First-principles data

O on N's site next to Ti on Al's site in wurtzite AlN (space group P63mc) (charge 0, spin 1, about Cs symmetry) was studied in PBEsol on HSE06 geometries, where its total aluminum spin population equals 0.22 electrons, its total nitrogen spin population equals 0.20 electrons, its total oxygen spin population equals 0.09 electrons and its total titanium spin population equals 1.49 electrons.
Within r²SCAN on HSE06 geometries, a Ga_Al-H_i pair in alpha-aluminum(III) oxide (space group #167) (spin-1/2 center with charge 0 and roughly C3 symmetry) (remark: this charge is never the stable one) is found to have a total aluminum spin population of 0.01 electrons, a total gallium spin population of 0.00 electrons, a total hydrogen spin population of 0.63 electrons and a total oxygen spin population of 0.36 electrons.